Simulation summary

Compound	Symmetry	Case	Functional	Result
DyAlWO₆	#33	temperature: 300	Boltzmann equation in the hybrid HSE06	average lattice thermal conductivity at 300 K from the Boltzmann transport equation (HSE06) 6.52 W/(m·K); LTC in the most thermally resistive direction at 300 K from the phonon Boltzmann equation at the HSE06 level 4.95 W/(m·K); κL,max/κL,min at 300 K (HSE06, BTE) 1.59; average phonon linewidth-to-frequency ratio at 300 K from the Boltzmann transport equation with HSE06 1.51 %; coherence fraction κC/κL at 300 K (HSE06, BTE) 7.84 %
SrNb2Se4	Pbcm	temperature: 300	Boltzmann equation in r²SCAN	average κL at 300 K (BTE, r2SCAN) 4.77 W/(m·K); minimum principal component of κph(300 K) from the BTE at the r²SCAN level 2.27 W/(m·K); lattice thermal conductivity anisotropy ratio κ_max/κ_min at 300 K (BTE, r2SCAN) 2.76; mean relative phonon linewidth at 300 K (BTE, r2SCAN) 0.80 %; off-diagonal share of the lattice thermal conductivity at 300 K from r2SCAN Boltzmann transport 3.00 %
BaSrGe	Pnma	-	r2SCAN meta-GGA	E_f -0.7 eV/atom
BaC₆Te	#161	-	r2SCAN meta-GGA	static k value 18